First-principles data

Q: What does r2SCAN-L give for a neutral vacancy on the Cr sublattice in Cr2Ir (Fd-3m) (24-atom cell, Ir-rich) (remark: doubtful: it includes the strain energy of another functional's geometry)?
A: The energy of formation is 0.78 eV.

Q: What does r2SCAN give for a neutral P vacancy in Ga2PBi (I-42d) (32-atom cell)?
A: The avg. 1NN radial relaxation around the defect (+ outward, − inward) is -0.345 Å and the maximum displacement of a host atom from its unrelaxed position is 0.466 Å.

Task: estimate the RPA@r2SCAN result for Hf2BC3 (Imm2).
Answer: heat of formation -0.09 eV atom⁻¹

Task: estimate the HSEsol result for Zr replacing Nb in TaNbN (P-3m1) (1 in 8).
Answer: mean density of states in a window of roughly ±0.4 eV centred on EF 0.324 states/eV per atom

Q: What does PBEsol give for Ti replacing Zr (next to 6 Al, 7 Au and 1 Ni) in Zr2NiAu3Al2 (P3m1) (12.5% Ti)?
A: The mean density of states in a window of roughly ±0.4 eV centred on EF is 0.498 states/eV per atom.

Task: estimate the HSE06 result for ordered Ta1.25Nb0.75N3 (Pm) (remark: doubtful: it includes the strain energy of another functional's geometry).
Answer: E_mix (ref. Ta2N3 and Nb2N3, both Pnma) -3.481 meV atom⁻¹

Q: What does r2SCAN+D3(BJ)-ATM give for In substituting for Ti in BaAg2TiF8 (P2/m) (1 in 4)?
A: The total spin moment per cell is 1 Bohr magnetons and the highest spin moment of any atom is 0.136 Bohr magnetons.

Task: estimate the PBEsol result for Co replacing Ni in MgScNi4 (F-43m) (1 in 16).
Answer: substitution energy E_sub 0.47 eV

Task: estimate the PBEsol result for a (010)-oriented surface of MgZn2Se2Te (Cm) (6.2 Å film).
Answer: IP 5.61 eV

Q: What does HSE06 give for a (10-10)-oriented surface of MgCdZnSe3 (P6_3mc) (7.2 Å film)?
A: The E_surf is 0.32 J/m².

Q: What does MACE-MPA-0 (machine-learned potential) give for HfTiV2N4 (R3m)?
A: The isotropic shear modulus μ (Hill approximation) is 119.4 GPa, the Hill-averaged Young's modulus is 308.6 GPa, the single-crystal elastic constant C11 is 381.9 GPa, the single-crystal elastic constant C12 is 152.6 GPa, the single-crystal elastic constant C13 is 189.8 GPa and the single-crystal elastic constant C33 is 402.0 GPa.

Q: What does HSE06 give for a (110)-oriented surface of RuPdZnGa (F-43m) (4.2 Å film)?
A: The work function is 4.61 eV.